DFT results

We ran LAK on r2SCAN geometries on a Zn atom (bonded to 4 O at 1.91 to 2.10 Å) (the lower in coupling of 2 such) in amorphous oxide with a metal composition of In:Ga:Zn = 5:1:6 (melt-quench model no. 3, without defects) (remark: such values missed their lab check; a learned potential made the glass) and found that its ⁶⁷Zn C_Q is -21.7 MHz. We ran PBEsol ΔSCF on r2SCAN+rVV10 geometries on a C atom (bonded to H, 2 C and Hf; one of 5 alike) of intact adsorbed HfCp(NMe2)3 on clean monoclinic HfO$_{2}$($\bar{1}$11) surface (adsorbate coverage of 0.76 per nm²) (remark: not checked against measurements) and found that its C 1s CLS (zero at C attached to H, 2 C and Hf in gas-phase Hf(C5H5)(NMe2)3) is -0.18 eV. When the migration of a substitutional W impurity atom into a neighboring V_Ru in elemental ruthenium (P6$_{3}$/mmc) (2.64 Å hop along (0.33, 0.67, 0.5) in fractional coordinates) is calculated with r2SCAN + a wind-force scattering model (remark: this method missed its lab check; its sign is often wrong in transition metals), the electromigration wind-force coefficient K, Z*$_{wind}$ × ρ, with j parallel to the jump vector (negative = force in the direction of electron flow) is 150 micro-ohm cm, the electromigration wind coefficient K, ρ × Z*$_{wind}$, with j ∥ c (negative = force in the direction of electron flow) is 149 micro-ohm cm and the electron-wind parameter K, effective wind charge number multiplied by resistivity, current in the basal plane perpendicular to c (negative sign: push along the electron flow) is 153 micro-ohm cm. We ran DD-RSH-CAM on Bi on W's site in 2H-WS2 (P63/mmc) (remark: not converged with the cell's size; spin-orbit coupling matters here, and is left out; a lower state may be missing; this method missed its lab check) and found that its (0/-1) charge transition level above the VBM is 0.33 eV and its (0/-1) charge transition level below the CBM is 1.28 eV. We ran ωB97M-V//ωB97X-D3(BJ) on gaseous Fe(allyl)2 (name: bis(allyl)iron) and found that its Fe 3d contribution to the orbital from which the electron is removed in vertical ionisation is 82 %, its C 2p contribution to the orbital from which the electron is removed in vertical ionisation is 14 % and its root-mean-square radius of the orbital emptied on vertical ionisation is 1.2 Å. When gaseous Mo(CO)3(PH3) (name: tricarbonyl(phosphine)molybdenum) is calculated with ωB97M-V without VV10//ωB97X-D3(BJ), the magnitude of the dipole moment is 6.10 D. We ran scalar-relativistic Hartree-Fock on the chlorine–cadmium neutral-atom pair in isolation (ΔE = E$_{pair}$ − ΣE_atom, lowest electronic state identified) (remark: not checked against measurements) and found that its two-body interaction energy at 2.2 Å separation is -1.483 eV. When the (100) surface of θ (C2/m) Al2O3 (with water at a chemical potential of -1.0 eV from a free molecule's energy at 0 K, lowest termination found) is calculated with r2SCAN+rVV10 (remark: not checked against measurements), the surface energy is 1.00 J/m² and the water coverage is 0 H2O per nm². When the reaction Al(C2H5)(acac)* → Al(acac)* + C2H5* on Al/Sc-terminated Al3Sc(111) (acac: acetylacetonate) is calculated with harmonic transition-state theory on RPBE//rev-vdW-DF2, the base-10 logarithm of the forward reaction rate constant in s⁻¹ at 200 °C is 7.5, the base-10 logarithm of the forward reaction rate constant in s⁻¹ at 300 °C is 8.5, the base-10 logarithm of the forward reaction rate constant in s⁻¹ at 400 °C is 9.2 and the common logarithm of the rate constant of the back reaction in s⁻¹ per site, at 300 °C and unit coverages is 6.6. When wurtzite-type AlN with magnesium substituted on 8.33% and hafnium on 8.33% of the cation sites ((0001) film, -2% biaxial strain, one Al$_{40}$Mg$_{4}$Hf$_{4}$N$_{48}$ SQS, single-domain) is calculated with DFT-LDA (remark: not checked against measurements), the elastic stiffness coefficient c11 (Voigt notation) is 376 GPa, the elastic stiffness coefficient c12 (Voigt notation) is 169 GPa, the elastic stiffness coefficient c13 (Voigt notation) is 126 GPa, the elastic stiffness coefficient c33 (Voigt notation) is 348 GPa and the elastic stiffness coefficient c44 (Voigt notation) is 92 GPa. We ran r2SCAN-D4/SMD//B3LYP-D4 on the aqueous oxidation of the Si-Si bond of SiF-Si across the dimer of a nine-atom cage cut from Si(100) and capped with H (a cluster model of silicon) by HO2⁻ (1 M etchant, +3 explicit H2O, multi-step oxidation) (remark: this method missed its lab check; the change with temperature is unreliable) and found that its lg(k/s⁻¹) per bond from Eyring theory at 80 °C and c(etchant) = 1 mol/L is 6.0. When gaseous Rh(Me-amd)(cod) (Me-amd: N,N'-dimethylacetamidinato, cod: 1,5-cyclooctadiene) is calculated with PBE0-D3(BJ), the min. d(Rh-N) (central atom–ligand) is 2.070 Å, the upper end of the range of central Rh to ligand N distances is 2.073 Å, the min. d(Rh-C) (central atom–ligand) is 2.092 Å, the upper end of the range of central Rh to ligand C distances is 2.115 Å, the intrinsic atomic orbital (IAO) charge of the central Rh atom is 0.60 e and the QTAIM charge on the central Rh is 0.61 e. When initially bare cubic TaN(100), after adsorbing 10.4 F per nm² (0.77 nm² cell) is calculated with r2SCAN+rVV10 (remark: r2SCAN+rVV10's magnetism here may be an artefact; the slab may be too thin; the starting surface has a lower form), the mean net atomic charge (Bader) of added F with 1 Ta neighbours is -0.61 e and the r(F-Ta), average bond length for added F atoms bonded to 1 Ta is 1.856 Å. When a C atom (bonded to 3 H and Al; one of 2 alike) of intact adsorbed AlMe2Cl on AlN(0001), with NH2 on three in four of the top Al atoms and NH3 on the rest (coverage 1.00 per nm²) is calculated with PBEsol ΔSCF on r2SCAN+rVV10 geometries (remark: not checked against measurements; the slab has an unscreened polarization field), the chemical shift of the carbon 1s binding energy relative to carbon bound to 3 H and Al in vapour-phase dimethylaluminium chloride is -2.80 eV. We ran HSE on Au$_\text{Si}$ in elemental silicon (charge 0, spin 1/2, about C1 symmetry, nucleus: Si with 3 Si at 2.33 to 2.36 Å and 1 Au at 2.44 Å, with the most spin) (remark: not the lowest state that a search found; the ground state is unsure; the isotropic part lacks core polarization) and found that its ²⁹Si isotropic hf coupling (A$_{xx}$ + A$_{yy}$ + A$_{zz}$)/3 is -99.5 MHz and its axial component b of the ²⁹Si hyperfine tensor (A∥ = a + 2b) is -26.9 MHz. When a vacancy of Si next to interstitial F in zinc-blende SiGe (F-43m) (an ordered alloy, net spin 0 μB at charge +1 and 1 μB at charge 0) is calculated with HISS (remark: the same atoms are lower as another defect), the ΔQ (+1/0) is 4.51 amu^½ Å and the ΔR$_{max}$ between charge states +1 and 0 is 0.60 Å. We ran LAK on r2SCAN geometries on an O atom (of a hydroxyl; neighbours Zn at 2.02 Å (which has 3 O), Zn at 2.06 Å (5 O), In at 2.29 Å (5 O); H at 0.978 Å; 0.98 Å from the defect) at interstitial H (charge -1; as a hydroxyl; nearest metals Zn at 2.3 Å, Zn at 2.3 Å, Zn at 2.5 Å, In at 2.7 Å and In at 3.1 Å) in amorphous oxide with a metal composition of In:Ga:Zn = 4:2:3 (remark: such values missed their lab check; a learned potential made the glass; it may ionize in a larger cell; metals trap two of the electrons, and in HSE06 such forms are almost never as stable as charge +1) and found that its ¹⁷O quadrupolar coupling constant C_Q is -5.45 MHz and its electric field gradient asymmetry parameter is 0.24. When the gas-phase dissociative ionization e⁻ + GeH3(NH2) → GeH3 + NH2⁺ + 2 e⁻ is calculated with ωB97M-V//ωB97X-D3(BJ) (remark: not checked against measurements), the thermodynamic energy threshold E$_{thr}$ at 0 K is 14.63 eV. When the transition state of the gas-phase abstraction Ru(CH2CHCHCH2)(PhEt) + OH → Ru(cyclo[C(CHCH3)CHCHCHCHCH])(CH2CHCHCH2) + H2O (doublet path; PhEt: ethylbenzene) is calculated with ωB97X-D3(BJ), the imaginary-mode wavenumber (magnitude) is 1532 cm-1, the length of the extra ruthenium-oxygen bond connecting the two reaction partners is 2.12 Å, the Mayer bond order of the additional Ru–O bond between the two reactants is 0.45, the Σq_Hirshfeld (atoms of reactant 1) is 0.17 e and the summed atomic spin populations Σρ_spin of the reactant 1 fragment is 0.94. When the reaction CH2CN* → CHCN* + H* on Si-terminated NiSi2(111) is calculated with optB88-vdW//rev-vdW-DF2 (remark: the same calculation in rev-vdW-DF2 missed its lab check), the E$_{TS}$ − E$_{IS}$, with the adsorbed reactant as initial state is 1.24 eV. When Sc$_\text{Si}$ in α-quartz silicon(IV) oxide (charge +1, spin 1, about C1 symmetry, nucleus: O with 2 Si at 1.61 Å, 2.57 Å from the atom with the most spin) is calculated with HSE (remark: a lower, rearranged state exists), the ¹⁷O principal hyperfine coupling constant (smallest in magnitude) is -6.77 MHz, the ¹⁷O principal hyperfine coupling constant (middle by magnitude) is -6.87 MHz, the largest-magnitude principal value of the ¹⁷O hyperfine tensor is -14.2 MHz and the core contribution to the ¹⁷O Fermi contact term is 1.72 MHz. When Sb$_\text{Ga}$ in alpha-gallium sesquioxide is calculated with r²SCAN (remark: this charge state isn't settled), the nearest-neighbor Sb-O distance (charge state +2) is 1.95 Å, the Δr(Sb) from the lattice site, q = +2 is 0.09 Å, the nearest-neighbor Sb-O distance (charge state +1) is 2.07 Å, the Δr(Sb) from the lattice site, q = +1 is 0.04 Å, the nearest-neighbor Sb-O distance (charge state 0) is 2.15 Å and the Δr(Sb) from the lattice site, q = 0 is 0.20 Å. When gaseous ZrMeF3 (name: trifluoro(methyl)zirconium) is calculated with binary-encounter-Bethe (BEB) theory on Hartree-Fock orbitals with an ωB97M-V threshold (remark: not checked against measurements; Hartree-Fock's electronic state may differ from DFT's), the total electron impact ionisation cross-section at 12 eV is 0.140 Å², the total electron impact ionisation cross-section at 15 eV is 0.474 Å², the total electron impact ionisation cross-section at 20 eV is 1.79 Å², the total electron impact ionisation cross-section at 30 eV is 4.64 Å², the total electron impact ionisation cross-section at 50 eV is 7.46 Å² and the total electron impact ionisation cross-section at 70 eV is 8.57 Å². We ran rev-vdW-DF2 on the InSe monolayer supported on a polar α-In$_{2}$Se$_{3}$-like Al$_{2}$Te$_{3}$ monolayer (1×1/1×1 stack, matching strain applied to the polar layer, its 6-fold side facing InSe and its polarization P pointing away) (remark: not checked against measurements) and found that its binding energy per area between adjacent layers is 17.07 meV/Å², its vertical separation between the closest atomic planes of neighboring layers is 3.160 Å and its electrostatic potential step ΔV (upper minus lower vacuum) is -1.361 V.